Computed values

## Mg8PdAu2 (Immm), (001) surface, 18.7 Å film
r2SCAN results
density of states within about 0.2 eV of the Fermi energy: 0.379 states/eV per atom

## La4AgGa (P4/mcc), Ca at the La position, on 1 of 16 sublattice sites
PBEsol results
density of states within about 0.4 eV of the Fermi energy: 1.234 states/eV per atom

## Zr2NiCu(001) surface (P21/m), 11.9 Å thick
HSEsol+SOC results
computed bandgap: 0.00 eV

## CdCo2F6 (P-31m), Al at the Co position, on 1 of 6 sublattice sites
BLYP results
remark: doubtful: it includes the strain energy of another functional's geometry
substitution energy E_sub: -5.19 eV